| crystal | symmetry | method | ρ [g cm⁻³] | E_hull (compound itself excluded from the hull) [meV/atom] | cohesive energy [eV atom⁻¹] | DOS at E_F [per eV per atom] |
|---|---|---|---|---|---|---|
| Sr2CaGe2N2 | No. 11 | r2SCAN | 4.32 | 22 | 4.12 | 0.14 |
| La4GeAsTe2 | No. 10 | r2SCAN | 6.13 | -3 | 5.09 | 0.31 |